Simulation summary

Formula, Case, Functional, Remark, Result
methylated amorphous SiO2 with 2.8 Si-CH3/nm² and 1.4 OH/nm² (model of SiOCH), "N2H4 adsorbed on a full inhibitor layer of acetic acid (bound by AcOH + OH* → C2H3O2* + H2O; 0.7 per nm²), 1.45 nm² periodic slab, gas held at 10 Pa", transition-state theory on HSE06-D3(BJ)//r2SCAN+rVV10, r2SCAN+rVV10 missed its lab check on layers' densities and losses; one patch of a glass that a learned potential made; the slab may have a lower form, "log₁₀ of the equilibrium fractional surface coverage of the undissociated molecule at 250 °C, reactions excluded -8.9"
bare TiN(100), "tricarbonyl(trimethylenemethane)ruthenium adsorbed on a full inhibitor layer of p-toluidine (bound by toluidine → C7H8N* + ½ H2; 5.6 per nm²), less one molecule per cell,, 1.78 nm² cell, gas at 10 Pa", transition-state theory on r2SCAN+rVV10, not checked against measurements; its electronic state is in doubt; with estimated vibrations, "log₁₀ of the equilibrium fractional surface coverage of the undissociated molecule at 250 °C, reactions excluded -9.7"
"chlorinated monoclinic HfO2(-111), with 2.3 terminal Cl and 6.9 bridging Cl per nm²", "bis(ethylbenzene)molybdenum adsorbed, 1.31 nm² cell, gas at 10 Pa", transition-state theory on rev-vdW-DF2//r2SCAN+rVV10, not checked against measurements; an electron probably moves on adsorption; includes the strain of a crowded layer, "log₁₀ of the equilibrium fractional surface coverage of the undissociated molecule at 250 °C, reactions excluded -6.4"
Ru(0001) with a (2×2) overlayer of 0.25 ML O in hcp hollow sites, "MoCl5 adsorbed on a full inhibitor layer of aniline (bound by aniline → C6H6N* + ½ H2; 4.0 per nm²), 1.76 nm² periodic slab, gas held at 10 Pa", transition-state theory on rev-vdW-DF2//r2SCAN+rVV10, "not checked against measurements; each molecule is taken to wait as the bound ion; the adsorbed precursor is ionized, so this holds only at about one per cell; with estimated vibrations", "log₁₀ of the equilibrium fractional surface coverage of the undissociated molecule at 400 °C, reactions excluded -4.2"